Formula, Symmetry, Case, Method, Remark, Result
AlB3N4, P-6m2, at 4 GPa, GW (G0W0@PBEsol), -, calculated electronic band gap 3.74 eV
cubic chromium mononitride, -, -, DFT-LDA, not the ground state, net spin moment 0.91 Bohr magnetons per atom
TiNbMoSi6, P2, "+2.25% biaxial strain in the (001) plane, other dimensions held", DFT (PBEsol), -, calculated electronic band gap 0.00 eV
NbMo3S8, "Pmm2, orthorhombic", +1.5% uniaxial strain along [001], r2SCAN+D3(BJ), -, atomic volume 18.3 Å³/atom
LiPbSn, "P63/mmc, hexagonal", -, MACE-MPA-0 (machine-learned potential), -, C11 43.91 GPa; C12 56.52 GPa; C13 8.87 GPa; C33 67.66 GPa; C44 4.78 GPa
ordered Ga0.5Al0.5Bi, "P3m1, trigonal", on the lattice of GaAlSb2, MACE-MPA-0 (machine-learned potential), -, C44 10.79 GPa; Poisson's ratio from the Hill-averaged bulk and shear moduli 0.419; vL (polycrystal) 3.599 km s⁻¹; polycrystalline shear wave velocity 1.343 km s⁻¹; elastic Debye temperature θD 146.3 K
TiNbAlC, "P-3m1, trigonal", +2.4% uniaxial strain along [1-100], rSCAN, -, calculated electronic band gap 0.00 eV
B2 LaHg, -, +3% biaxial strain in the (001) plane, PBEsol+SOC, without LO-TO splitting, top zone-centre optical mode 79 1/cm